{"formula": "rutile SnO2", "sg": "P42/mnm", "measured": "band gap 3.6 eV (n-type)", "xc": "PBEsol+D3", "calculated min. direct gap [eV]": 1.096}